First-principles data

| Formula | Symmetry | Functional | Bulk modulus B [GPa] |
|---|---|---|---|
| orthorhombic NbZr$_{3}$C$_{2}$N$_{2}$ | Cmmm | PET-OMAD-S (machine-learned potential) | 238 |
| tetragonal Zr$_{4}$Au | I4/mmm | DFT-PBEsol | 114 |